(V_N + H) near the interface of GaN(0001) with overlying Al2O3, Al2O3/GaN interface 1, gallium-polar (0001) orientation of the GaN, 4.1 Å into the GaN; r²SCAN (remark: one site in one model; the passivant doesn't stay bonded at the defect; not checked against measurements); passivation reaction energy (negative if exothermic) exchanging atoms with H2 molecules (Fermi level at mid-gap of GaN): 0.23 eV
N on O's site with added H near the interface of amorphous Al2O3 on β-Ga2O3(-201), at a depth of 3.3 Å inside the β-Ga2O3, measured from interface 1; HSE06 (remark: one site in one model; not checked against measurements); passivation reaction energy (negative if exothermic) exchanging atoms with H2 molecules (Fermi level at mid-gap of β-Ga2O3): -2.26 eV
As on Si's site with added H near the interface of SiO2 on Si0.75Ge0.25(001) strained to Si, 3.5 Å into the Si0.75Ge0.25 from interface 1; HSE06 (remark: one site in one model; the passivant doesn't stay bonded at the defect; its depth differs with its charge; not checked against measurements); passivation reaction energy (negative if exothermic) exchanging atoms with H2 molecules (Fermi level at mid-gap of Si0.75Ge0.25): 1.02 eV
N-vacancy–2H complex near the interface of a Si3N4 overlayer on the polar GaN faces, a-Si3N4/GaN(0001) Ga-face, interface 1, 1.5 Å into the a-Si3N4; HISS (remark: one site in one model; the defect moves or rebonds away from this site; not checked against measurements); passivation reaction energy (negative if exothermic) exchanging atoms with H2 molecules (Fermi level at mid-gap of GaN): -1.27 eV